DFT results

compound	symmetry	system	method	remark	result
Cu6As2O6SeS	R3	-	DFT (PBEsol)	-	DOS within ~0.4 eV of EF 0.375 states/eV per atom
In6ZrHf3Mg2	No. 107	-	DFT (PBEsol)	-	DOS within ~0.4 eV of EF 0.538 states/eV per atom; maximum zone-centre phonon frequency ω_max of the modelled cell 229.4 cm⁻¹; ΔE_mix vs. P4/mmm MgHf2In3 and P4/mmm MgZr2In3 -0.049 meV atom⁻¹
Rh3SmC	No. 221	-	HISS	-	DOS within ~0.4 eV of EF 0.924 states/eV per atom; DOS spin polarization near EF 85.76 %; max. atomic spin moment ms 5.256 μ_B
Mn2PtNi9	P-3m1	-	DFT (PBEsol)	-	DOS within ~0.4 eV of EF 1.302 states/eV per atom; DOS spin polarization near EF -14.57 %; Voigt–Reuss–Hill shear modulus 100.0 GPa; Young's modulus (Voigt–Reuss–Hill average) 258.6 GPa; maximum zone-centre phonon frequency ω_max of the modelled cell 292.3 cm⁻¹; max. atomic spin moment ms 3.213 μ_B
Y2GeS	No. 166	-	TPSS	-	DOS within ~0.4 eV of EF 0.294 states/eV per atom
NbSrP2O8	No. 12	-	DFT (PBEsol)	-	DOS within ~0.4 eV of EF 0.468 states/eV per atom; Voigt–Reuss–Hill shear modulus 38.14 GPa; Young's modulus (Voigt–Reuss–Hill average) 96.16 GPa; νH 0.261; longitudinal wave velocity of the polycrystalline aggregate 5.575 km s⁻¹; vt (polycrystal) 3.172 km s⁻¹
Zn2YLaCa2	No. 6	-	HISS+SOC	-	DOS within ~0.4 eV of EF 0.772 states/eV per atom; ΔE_mix vs. I4mm CaLaZn and I4mm CaYZn 9.139 meV atom⁻¹
Pd5NiHf3Mg3	No. 35	at a pressure of 8 GPa	r2SCAN meta-GGA	-	DOS within ~0.4 eV of EF 0.543 states/eV per atom
rock-salt ZrC	Fm-3m	-	HSE06 hybrid DFT	-	DOS within ~0.4 eV of EF 0.095 states/eV per atom
Ga6PtRhLa2	No. 38	-	HSE06 hybrid DFT	-	DOS within ~0.4 eV of EF 0.429 states/eV per atom
AgCoLaSi2	No. 22	-	r2SCAN+rVV10	-	DOS within ~0.4 eV of EF 0.342 states/eV per atom; DOS spin polarization near EF -9.24 %; max. atomic spin moment ms 1.679 μ_B; ΔE_mix vs. I4/mmm LaAg2Si2 and I4/mmm LaCo2Si2 90.07 meV atom⁻¹
SnHgCu2S3Te	No. 8	-	r2SCAN meta-GGA	-	DOS within ~0.4 eV of EF 0.125 states/eV per atom; maximum zone-centre phonon frequency ω_max of the modelled cell 321.9 cm⁻¹
In3BaSb	No. 107	-	HSE06 hybrid DFT	-	DOS within ~0.4 eV of EF 0.371 states/eV per atom
Al4Pt4RhIr	No. 12	-	TM	-	DOS within ~0.4 eV of EF 0.235 states/eV per atom
ReTi2V9	No. 65	-	r2SCAN meta-GGA	-	DOS within ~0.4 eV of EF 1.400 states/eV per atom; Voigt–Reuss–Hill shear modulus 35.95 GPa; Young's modulus (Voigt–Reuss–Hill average) 101.4 GPa; maximum zone-centre phonon frequency ω_max of the modelled cell 278.1 cm⁻¹; ΔE_mix vs. P4/mmm V3Re and P4/mmm V3Ti -1.693 meV atom⁻¹; νH 0.410
Zr2HfBC	No. 15	-	DFT-LDA	-	DOS within ~0.4 eV of EF 0.566 states/eV per atom
ZrSn3S7Te	No. 156	-	rVV10	-	DOS within ~0.4 eV of EF 0.172 states/eV per atom
Nb2Mo2V3CrC4	I4mm	-	AM05	-	DOS within ~0.4 eV of EF 0.607 states/eV per atom
HfZr3Nb2N6	P-6m2	-	DFT (PBEsol)	-	DOS within ~0.4 eV of EF 0.348 states/eV per atom; Voigt–Reuss–Hill shear modulus 164.4 GPa; Young's modulus (Voigt–Reuss–Hill average) 414.6 GPa; elastic stiffness constant C11 527.7 GPa; elastic stiffness constant C12 169.0 GPa; elastic stiffness constant C13 161.1 GPa
SnPtBa	No. 187	-	MS-PBEl	-	DOS within ~0.4 eV of EF 0.807 states/eV per atom
MoTiTe4	No. 59	-	r2SCAN+rVV10	-	DOS within ~0.4 eV of EF 0.640 states/eV per atom
FeCo2PtB2	Fmm2	-	DFT (PBEsol)	-	DOS within ~0.4 eV of EF 0.928 states/eV per atom; DOS spin polarization near EF -50.56 %; maximum zone-centre phonon frequency ω_max of the modelled cell 570.6 cm⁻¹; max. atomic spin moment ms 1.979 μ_B
Ga2InZr6N3	No. 12	-	DFT (PBEsol)	-	DOS within ~0.4 eV of EF 0.391 states/eV per atom; Voigt–Reuss–Hill shear modulus 76.72 GPa; Young's modulus (Voigt–Reuss–Hill average) 196.4 GPa; νH 0.280; longitudinal wave velocity of the polycrystalline aggregate 5.899 km s⁻¹; vt (polycrystal) 3.262 km s⁻¹
Al3MgBa	No. 22	-	DFT (PBEsol)	doubtful: it relaxed to a cell whose proportions differ from the given one's by over 8%	DOS within ~0.4 eV of EF 0.381 states/eV per atom; maximum zone-centre phonon frequency ω_max of the modelled cell 332.3 cm⁻¹
Tl4HgCd3Cl4	No. 121	-1.2% equibiaxial strain in (001)	r2SCAN+SOC	-	DOS within ~0.4 eV of EF 0.110 states/eV per atom
HfSi2GeSe8	No. 35	-	r2SCAN meta-GGA	-	DOS within ~0.4 eV of EF 0.354 states/eV per atom
Cu2SrO3	No. 59	uniaxial [001] strain of -0.5%	optB86b-vdW	-	DOS within ~0.4 eV of EF 0.302 states/eV per atom
TaMo2VS8	No. 25	-	rVV10	-	DOS within ~0.4 eV of EF 0.546 states/eV per atom
Al9Pt2Sr	No. 191	using the SrCo2Al9 cell parameters	DFT (PBEsol)	-	DOS within ~0.4 eV of EF 0.353 states/eV per atom
PbSnIn8	No. 12	-	DFT (PBEsol)	-	DOS within ~0.4 eV of EF 0.460 states/eV per atom; Voigt–Reuss–Hill shear modulus 7.42 GPa; Young's modulus (Voigt–Reuss–Hill average) 21.09 GPa; maximum zone-centre phonon frequency ω_max of the modelled cell 113.6 cm⁻¹; ΔE_mix vs. C2/m In4Sn and C2/m In4Pb 1.179 meV atom⁻¹; νH 0.422
SnInCu10	No. 12	-1.6% equibiaxial strain in (010)	DFT (PBEsol)	-	DOS within ~0.4 eV of EF 0.280 states/eV per atom; strain-induced change in total energy 4.059 meV atom⁻¹; average in-plane normal stress (+ tensile, − compressive) -2.830 GPa
BaLaZn2In2	P-3m1	-	BLYP	-	DOS within ~0.4 eV of EF 0.556 states/eV per atom; maximum zone-centre phonon frequency ω_max of the modelled cell 152.7 cm⁻¹